Simulation summary

PET-OMAD-S (machine-learned potential) predicts that ordered Rb₀.₅K₀.₅H (R3̄m, rhombohedral) has a formation energy of -0.20 eV per atom.